Simulation summary

diamond-cubic Ge in Fd3̄m, cubic, substitutional Au dopant (Au(Ge)) by DFT-r2SCAN -> shortest Au–Ge separation, defect charge +1 2.44 Å, gold displacement from the lattice site in the +1 charge state 0.13 Å, shortest Au–Ge separation, defect charge 0 2.42 Å, gold displacement from the lattice site in the 0 charge state 0.11 Å